First-principles data

| crystal | space group | case | functional | remark | result |
|---|---|---|---|---|---|
| a-Si4O5N2 | - | reaction Si-O + HCl → Si-Cl + H-O of one molecule with one Si-O bond, at a typical Si–O–Si linkage of 167°, breaking bond 1.61 Å, target Si bonded to 2 O and 2 N, leaving O to 2 Si | r2SCAN+rVV10 | this method missed its lab check on reaction energies; a learned potential made the glass | ΔG_rxn (25 °C, each gas at 1 bar) 1.73 eV; ΔG_rxn (400 °C, each gas at 1 bar) 2.32 eV; ΔG_rxn (900 °C, each gas at 1 bar) 3.08 eV |
| gas-phase abstraction reaction of Nb(CH3)3Cl2 with CH3 to give Nb(CH2)(CH3)2Cl2 and CH4 | - | - | ωB97M-V//ωB97X-D3(BJ) | this method missed its lab check on transition metals' reaction enthalpies; a species has a lower, rearranged form | H(products) − H(reactants) at 298 K -33.6 kJ mol⁻¹; reaction Gibbs free energy (T = 100 °C, p = 1 bar) -35.3 kJ mol⁻¹; reaction Gibbs free energy (T = 200 °C, p = 1 bar) -35.9 kJ mol⁻¹; reaction Gibbs free energy (T = 300 °C, p = 1 bar) -36.4 kJ mol⁻¹; reaction Gibbs free energy (T = 400 °C, p = 1 bar) -36.9 kJ mol⁻¹ |
| In-Zn-O in the amorphous phase (In:Zn at. ratio 1:3) | - | O atom (bonded to 2 In and 2 Zn; 2.80 Å from the defect) at an O vacancy with one H 2.1 Å away (charge -1; as H on metal; the missing O was bonded to 2 In and 2 Zn; the metals nearest to the vacant site are Zn at 1.7 Å, In at 2.0 Å, Zn at 2.3 Å, In at 2.6 Å and Zn at 2.6 Å) | r2SCAN meta-GGA | such values missed their lab check; a learned potential made the glass; it may ionize in a larger cell; metals trap two of the electrons, and in HSE06 such forms are almost never as stable as charge +1 | oxygen-17 quadrupolar coupling C_Q 4.28 MHz; η (EFG) 0.44 |
| W5Si3 | I4/mcm | W5Si3-type structure, in shear on (110) along [001], other stresses relaxed | r2SCAN meta-GGA | - | frequency of the softest zone-centre optical mode under 24.5% shear strain (negative values denote imaginary modes) 0.83 THz |
| alpha-quartz germania | - | N-N pair (NO–NO), ground-state configuration in each charge state | r2SCAN meta-GGA | not checked against measurements | E(1+/0) - E_VBM 2.32 eV; pressure dependence of the (+1/0) level above E_V, d(E_T − E_V)/dP 17 meV/GPa; pressure coefficient of the (+1/0) transition level relative to the conduction band, as depth below the CBM 25 meV/GPa |
| Si-O bond rupture in the Si(CH2OH)(OH)2-OSiH3 model cluster by H3PO4-assisted water attack in aqueous solution, representing a low-k film or a silane monolayer | - | associative pathway, 3 additional explicit waters, etchant concentration 1 mol/L | ωB97M-V/C-PCM//B3LYP-D4 | this method missed its lab check; the change with temperature is unreliable | lg(k/s⁻¹) per bond from Eyring theory at 80 °C and c(etchant) = 1 mol/L -0.5; lg(k/s⁻¹) per bond from Eyring theory at 160 °C and c(etchant) = 1 mol/L -0.1 |
| hexagonal lanthana | - | Si-N pair (SiLa–NO), charge +1, spin 1/2, on the O site with 6 La at a mean 2.73 Å, about Cs symmetry, nucleus: La with 6 O at 2.35 to 2.88 Å and 1 N at 2.75 Å, 2.75 Å from the atom with the most spin, mean of 2 alike | r2SCAN on HSE06 geometries | this charge is never the stable one | Voronoi atomic spin population ρ -0.004 electrons |
| gaseous SiPh | - | name: phenylsilicon | G0W0@ωB97X-D3(BJ)//ωB97X-D3(BJ) | not checked against measurements | ionisation energy of occupied level 7, counted from the highest, degenerate levels grouped 12.9 eV; ionisation energy of occupied level 8, counted from the highest, degenerate levels grouped 13.1 eV; ionisation energy of occupied level 9, counted from the highest, degenerate levels grouped 14.7 eV; ionisation energy of occupied level 10, counted from the highest, degenerate levels grouped 14.8 eV; ionisation energy of occupied level 11, counted from the highest, degenerate levels grouped 15.1 eV; ionisation energy of occupied level 12, counted from the highest, degenerate levels grouped 15.2 eV |
| SiI2N(C(CH3)(NCH3))(CH3)* + I* formation from SiI3N(C(CH3)(NCH3))(CH3)* on (110)-oriented, Co/Si-terminated CoSi2 | - | - | harmonic transition-state theory on rev-vdW-DF2 | this method missed its lab check on barriers; a lower, chelated state may have been missed; the saddle has no imaginary mode on a rigid slab; DFT didn't follow the whole path | log10 of the rate constant of the forward reaction in s⁻¹ at 200 °C 12.2; log10 of the rate constant of the forward reaction in s⁻¹ at 300 °C 12.2; log10 of the rate constant of the forward reaction in s⁻¹ at 400 °C 12.2 |
| bond scission in AlH(CH3)2* to give AlH(CH3)* and CH3* on the Al3Sc(111) slab terminated by Al and Sc and precovered with scandium at 10.3 atoms/nm² | - | lateral cell area: 1.16 nm² | harmonic transition-state theory on optB88-vdW//rev-vdW-DF2 | the same calculation in rev-vdW-DF2 missed its lab check on clean surfaces' barriers; an adsorbed state may be short-lived; the program warned about an electronic state; further bonds break past the saddle | lg(k_rev/s⁻¹) at 300 °C, site-normalised, unit coverages 9.8 |
| amorphous multicomponent oxide with In, Ga and Zn cations in a mole ratio of 3:1:1 | - | Ga atom (bonded to 4 O; 2.38 Å from the defect) at interstitial H (charge -1; as a hydroxyl; nearest metals Ga at 2.4 Å, Ga at 2.4 Å, In at 3.0 Å, In at 3.0 Å and Zn at 3.3 Å) | HSE06 on r2SCAN geometries | such values missed their lab check; a learned potential made the glass; metals trap two of the electrons, and in HSE06 such forms are almost never as stable as charge +1; includes a lasting rearrangement of the glass | gallium-71 quadrupolar coupling C_Q -21.4 MHz |
| a bilayer of PtSSe (Se-Pt-S from the bottom) on PtSSe (S-Pt-Se from the bottom) midway between AbC AbC and AbC BcA stacking | - | sites lettered from the bottom, anions in capitals | DFT-LDA | not checked against measurements | ΔE_stack vs. AbC AbC 49.91 meV per unit cell; perpendicular distance between facing atomic planes of neighbouring layers 3.020 Å |